DFT results

Bi2CN17 (P1), close pair
functional: HSE06+D3(BJ)
remark: doubtful: it includes the strain energy of another functional's geometry
E_int of the pair (< 0 for attraction): -1.593 eV

Rb2CuTaSe4 (Fddd), (010) surface, 10.4 Å film
functional: HSE06
E_vac − E_VBM: 5.04 eV

(100) orthorhombic Ga3N2P surface (Imm2, #44), 8.5 Å thick
functional: BEEF-vdW
remark: doubtful: it includes the strain energy of another functional's geometry
surface energy: 0.97 J/m2

HfTiS4 (P21), (100) surface, 5.8 Å film
functional: HSE06
calculated E_g (direct): 0.854 eV

tetragonal Sr3Mg2 (P4/mbm, #127), zirconium replacing strontium (4-fold site), 1/18 substitution
functional: r2SCAN
volume change per atom: -3.193 %

orthorhombic UWB4 (Cmmm, #65)
functional: HSE06
remark: doubtful
net magnetization: 0.28 μB/atom

monoclinic Ba3AlGaGeSi (Cc, #9)
functional: BEEF-vdW
electronic density of states near the Fermi level (within about 0.4 eV): 0.467 states/eV per atom

trigonal SrIrCoO6 (P312, #149)
functional: PBEsol+DMFT
largest long-lived d-shell local moment in the paramagnetic state: 0.044 μ_B
max. d-shell μ_inst: 1.274 μ_B
quasiparticle mass renormalization: 1.023

tetragonal KNbO3, europium replacing potassium, 1/6 substitution
functional: PBEsol
unit-cell parameter a: 3.988 Å
c: 3.989 Å
mean dopant-site bond length (CN = 12): 2.759 Å
volume change per atom: -0.979 %

tetragonal TiVMo6 (P4/mmm, #123), tin replacing vanadium, 1/4 substitution
functional: HSE06
substitution energy: 1.46 eV

triclinic NbS2F2 (P-1, #2), free-standing 2D crystal, 1 ML
functional: HSE06+D3
conduction band minimum below the vacuum level: 3.30 eV

(110) tetragonal Cs3Au2Br surface (P4/mmm, #123), 8.9 Å thick
functional: MS1
conduction band minimum below the vacuum level: 1.79 eV